First-principles data

formula	space group	system	theory	remark	result
Cd₂OS	P3m1	oxygen-site nitrogen (NO), N doping level: 11.1%	HSE12	-	computed widest gap near the Fermi level 0.481 eV; largest spin moment on one atom 0.086 μB
Sn₃Ge₄Si₅	Cm	neutral missing germanium atom (VGe) (site 3 of 4), 24-atom simulation cell, with respect to the elemental phases	GGA-PBEsol	-	formation energy 1.46 eV
ScIn₄GaN₆ (scandium indium gallium nitride)	Cm	nitrogen-site sulfur (SN) (site 5 of 6), 1 in every 18 substituted	HSE	-	computed widest gap near the Fermi level 1.430 eV; computed gap between filled and empty levels 0.000 eV
wurtzite-derived Mg₂SbN₃ (100)	-	film thickness 10.3 Å	HSE12	-	computed band gap 3.12 eV
Ca2FeSbO6	P21/c	neutral Fe vacancy, 40-atom cell	DD-RSH-CAM	not the ground state; doubtful	computed widest gap near the Fermi level 2.737 eV
Ca₂Ga₇Ge (calcium gallium germanide)	P-4m2	neutral missing gallium atom (VGa) (site 2 of 5), supercell size: 30 atoms	HSE	-	density of states within about 0.4 eV of the Fermi level 0.234 states/eV per atom
Fe-Co-Ni compound Fe₃Co₂Ni	P4mm	(110) facet, film thickness 5.2 Å	GGA-PBEsol	-	work function 4.79 eV
AsSb3P2	Cm	-	rev-vdW-DF2	-	density of states within about 0.4 eV of the Fermi level 0.147 states/eV per atom; energy of mixing from AsP5 and AsSb5 in the Cm structure 31.29 meV/atom
MgRuGa	I4mm	-	GGA-PBEsol	-	elastic Debye temperature 392.8 K
CdZnO2	Cmc21	(010) surface, 12.6 Å film	r²SCAN	-	computed band gap 0.34 eV
PdSn2	Fm-3m	-	r²SCAN	doubtful	density of states within about 0.4 eV of the Fermi level 0.379 states/eV per atom
Ti-Ir-Au compound Ti₄IrAu	P4/mmm	(101) facet, film thickness 11.6 Å	GGA-PBEsol	-	work function 3.34 eV